First-principles data

ordered Mo0.75W0.25S2 (space group Imm2) was studied in DFT-LDA, where its hole effective mass mh* harmonically averaged over directions equals 0.658 m_0.
CdZn2S2Se (space group P3m1) (+2.4% biaxial strain in the (0001) plane) was studied in PBE+D3(BJ), where its hole effective mass mh* harmonically averaged over directions equals 0.335 m_0.
Na3BaLuSe4 (space group P-43m) (+1.5% uniaxial strain along [001], other dimensions held) was studied in DFT (PBEsol), where its hole effective mass mh* harmonically averaged over directions equals 1.190 m_0, its strain energy per atom equals 0.875 meV/atom and its tension-positive uniaxial stress equals 0.682 GPa.
A sheet of Bi4S3Te3 was studied in DFT (PBEsol), where its hole effective mass mh* harmonically averaged over directions equals 0.259 m_0.
Within DFT (PBEsol), Na3OCl (space group Pm-3m) is found to have a hole effective mass mh* harmonically averaged over directions of 1.613 m_0.
rutile germania (-1% (001) biaxial strain) was studied in DFT (PBEsol), where its hole effective mass mh* harmonically averaged over directions equals 1.234 m_0, its strain energy per atom equals 2.346 meV/atom and its average in-plane stress (tensile positive) equals -3.842 GPa.
Within DFT-LDA, cubic cesium lead chloride is found to have a hole effective mass mh* harmonically averaged over directions of 0.122 m_0.
A 2D slab of MgSnS2 (+4% uniaxial strain along the shortest lattice vector, other dimensions fixed) was studied in DFT-LDA, where its hole effective mass mh* harmonically averaged over directions equals 1.091 m_0, its strain energy per atom equals 9.306 meV/atom and its uniaxial stress (tension positive) equals 2.143 N/m.
ordered In0.75Ga0.25P (space group Cm) was studied in DFT-LDA (remark: doubtful: the gap is so narrow that the bands may be inverted), where its hole effective mass mh* harmonically averaged over directions equals 0.082 m_0.
Al4PAs3 (space group Pc) was studied in DFT (PBEsol), where its hole effective mass mh* harmonically averaged over directions equals 0.258 m_0.
Na3LiZn2S4 (space group Imm2) (+1.6% uniaxial strain along [100]) was studied in r2SCAN meta-GGA (remark: doubtful), where its hole effective mass mh* harmonically averaged over directions equals 0.705 m_0.
magnesium scandium selenide spinel was studied in DFT (PBE), where its hole effective mass mh* harmonically averaged over directions equals 0.418 m_0.
ordered Mg0.5Zn0.5In2O4 (space group F-43m) was studied in DFT (PBE) (remark: doubtful), where its hole effective mass mh* harmonically averaged over directions equals 1.614 m_0.
ordered W0.75Mo0.25O3 (space group P4) was studied in RPBE, where its hole effective mass mh* harmonically averaged over directions equals 2.328 m_0.
Within DFT (PBE), KSbV2O8 (space group R-3) (remark: doubtful) is found to have a hole effective mass mh* harmonically averaged over directions of 5.545 m_0.
Within r2SCAN+SOC, ordered Cs0.5Li1.5S (space group P-3m1) (-1% (0001) biaxial strain) is found to have a hole effective mass mh* harmonically averaged over directions of 2.616 m_0.
K2HF (space group P4/mmm) was studied in r2SCAN meta-GGA, where its hole effective mass mh* harmonically averaged over directions equals 1.278 m_0.
Within rVV10, ordered PbS0.5Se0.5 (space group Amm2) is found to have a hole effective mass mh* harmonically averaged over directions of 0.228 m_0.
Ga2CS (space group R3m) (-2% uniaxial strain along [0001]) was studied in DFT (PBE), where its hole effective mass mh* harmonically averaged over directions equals 0.283 m_0, its strain energy per atom equals 2.353 meV/atom and its tension-positive uniaxial stress equals -2.357 GPa.
Within DFT (PBE), TiSiC2 (space group P63mc) (remark: doubtful) is found to have a hole effective mass mh* harmonically averaged over directions of 1.618 m_0.
BaLaBiI8 (space group C2) was studied in DFT (PBEsol), where its hole effective mass mh* harmonically averaged over directions equals 0.808 m_0.
Al5As2Sb3 (space group I-4m2) was studied in WC, where its hole effective mass mh* harmonically averaged over directions equals 0.175 m_0.
InScZnO4 (space group R3m) was studied in DFT-LDA, where its hole effective mass mh* harmonically averaged over directions equals 1.878 m_0.
Within DFT (PBEsol), YSc2In2N5 (space group Immm) (+2% biaxial strain parallel to (100), zero out-of-plane strain) is found to have a hole effective mass mh* harmonically averaged over directions of 0.426 m_0, a strain energy per atom of 12.92 meV/atom and an average in-plane stress (tensile positive) of 8.245 GPa.
anatase TiO2 (space group I41/amd) was studied in mBJ, where its hole effective mass mh* harmonically averaged over directions equals 1.895 m_0. In experiments on TiO2 (I41/amd), the hole mass is 0.8 m_e (anatase, 298 K).
Pb2SnI6 (space group P-3m1) was studied in DFT-LDA, where its hole effective mass mh* harmonically averaged over directions equals 0.685 m_0, its G_VRH equals 10.41 GPa, its Hill-averaged Young's modulus equals 27.38 GPa, its elastic constant C11 equals 38.06 GPa and its elastic constant C12 equals 14.20 GPa.
Sc2AlN3 (space group C2/m) was studied in DFT (PBEsol), where its hole effective mass mh* harmonically averaged over directions equals 0.394 m_0.
Within r2SCAN meta-GGA, ordered In0.2Ga0.4Al0.4As (space group R3m) is found to have a hole effective mass mh* harmonically averaged over directions of 0.193 m_0.
ordered In0.5Al0.5N (space group R3m) (lattice fixed to that of InGaN2) was studied in r2SCAN meta-GGA, where its hole effective mass mh* harmonically averaged over directions equals 0.380 m_0.
YSc2Ga2N5 (space group Imm2) (ε = +1.6% along [001], all other strain components zero) was studied in r2SCAN+D3(BJ), where its hole effective mass mh* harmonically averaged over directions equals 0.450 m_0, its strain energy per atom equals 3.399 meV/atom and its tension-positive uniaxial stress equals 5.812 GPa.
Within DFT-LDA, a 2D slab of ordered Hf0.5Zr0.5NBr (+3% in-plane uniaxial strain perpendicular to the shortest lattice vector) is found to have a hole effective mass mh* harmonically averaged over directions of 1.263 m_0, a strain energy per atom of 6.992 meV/atom and a uniaxial stress (tension positive) of 4.196 N/m.
ordered Sr0.5Ca1.5ZnN2 (space group Amm2) (-0.75% (001) biaxial strain) was studied in DFT (PBEsol) (remark: doubtful), where its hole effective mass mh* harmonically averaged over directions equals 0.771 m_0.